Crystal; Space group; System; Functional; Remark; Result
Hf₂MoC₂N; Imm2, no. 44; -; PET-MAD-S 1.6 (machine-learned potential); without LO-TO splitting; top optical phonon 642 cm-1
YPdGeSi; Cmcm, no. 63; -; r²SCAN; -; "lattice constant a 4.096 Å; lattice constant b 17.32 Å; lattice constant c 4.207 Å; density 6.589 g/cm³; mean distance to the nearest neighbour 2.610 Å; shortest distance from Si to its first shell of neighbours 2.414 Å"
C₆H₂F₄O₂; P2₁/c, no. 14; +3% biaxial strain in the (010) plane, other dimensions held; LDA; -; mean electron mass 0.76 m_e
Al3SbAs2; P-3m1; P3m1 order with 17% unlike pairs; SevenNet-0 (machine-learned potential); -; energy relative to the P-3m1 order with 33% unlike pairs 3.236 meV/atom
YCu2Sn2; P4/nmm; -; HSE06; -; volume 20.5 Å³/atom
TiMo₃W₂PtCu; Pm, no. 6; -; PET-OMat-S (machine-learned potential); -; lowest optical phonon at the zone centre (negative if imaginary) 70.59 cm⁻¹
HfNb2MoAs4; Pmm2; -; PET-OMAD-S (machine-learned potential); -; lowest optical phonon at the zone centre (negative if imaginary) 59.59 cm⁻¹
Mg₂BeCd₂HgSe₆; Pm, no. 6; -; PET-OMat-S (machine-learned potential); -; energy of formation -0.75 eV/atom